1. C11H6N2O (P21/c): r2SCAN+rVV10 hole mass along the b-axis 3.3 m_e, hole effective mass at 2° from the a axis 25 m_e
2. monoclinic C$_9$H$_{13}$NO$_4$ (Cc): r2SCAN+rVV10 hole mass along the b-axis 2.8 m_e, hole mass 3° off the bc-plane normal 42 m_e
3. triclinic C$_{10}$H$_5$IO$_3$ (P$\bar{1}$): r2SCAN+rVV10 effective hole mass along a direction 5 degrees from the crystallographic b axis 1.5 m_e, effective mass of holes at an angle of 3° to [10$\bar{1}$] 6.5 m_e
4. monoclinic Ca1 O12 Pu3 Rb2 (C2): r2SCAN meta-GGA hole mass along the b-axis 4.0 m_e
5. orthorhombic As1 B1 Ba1 S4 (Pnma): r2SCAN+rVV10 m$_h$* along c 1.2 m_e, hole mass along the b-axis 2.2 m_e, hole effective mass along [100] 4.7 m_e
6. tetragonal Mg2 O4 Sn1 (P4$_1$22): r2SCAN meta-GGA ab-plane hole mass 2.0 m_e, m$_h$* along c 6.8 m_e
7. monoclinic Ag2 Ba2 Ca1 S4 (C2/m): r2SCAN+rVV10 hole mass along the b-axis 0.35 m_e, effective mass of holes at an angle of 16° to [101] 1.6 m_e, effective mass of holes at an angle of 23° to [10$\bar{1}$] 4.0 m_e
8. orthorhombic O6 P2 Pd1 (Pmna): r2SCAN meta-GGA hole mass along the b-axis 4.1 m_e, m$_h$* along c 4.9 m_e
9. MgMnF5 (P-1): r2SCAN+U effective mass of holes at an angle of 16° to [011] 4.4 m_e, effective mass of holes at an angle of 9° to [01$\bar{1}$] 13 m_e, hole mass 9° off the bc-plane normal 28 m_e
10. C13H11ClN2OPt (P-1): r2SCAN+rVV10 hole mass 7° off the bc-plane normal 6.3 m_e, hole band mass in a direction inclined at 3° to [001] 7.3 m_e, hole effective mass at 3° from the normal to the ac plane 24 m_e
11. tetragonal Cr1 Cs2 Cu2 S4 (P4$_2$/mcm): r2SCAN meta-GGA ab-plane hole mass 0.82 m_e, m$_h$* along c 15 m_e
12. monoclinic Bi2 O7 Ti2 (C2/m): r2SCAN meta-GGA hole effective mass at 29° from the c* axis 0.86 m_e, hole effective mass at 29° from the a axis 2.8 m_e, hole mass along the b-axis 8.5 m_e
13. Ba2PO3N (Pnma): r2SCAN meta-GGA hole mass along the b-axis 0.59 m_e, m$_h$* along c 6.3 m_e, hole effective mass along [100] 9.0 m_e
14. K2InGaF6 (R-3): r2SCAN meta-GGA ab-plane hole mass 2.8 m_e, m$_h$* along c 3.3 m_e
15. K2Tl2S3 (C2/m): r2SCAN+rVV10 hole effective mass at 30° from the c* axis 0.39 m_e, hole mass along the b-axis 1.8 m_e, effective mass of holes at an angle of 8° to [10$\bar{1}$] 8.6 m_e
16. tetragonal Ca11 O18 S1 Si4 (I4/mmm): r2SCAN meta-GGA m$_h$* along c 0.51 m_e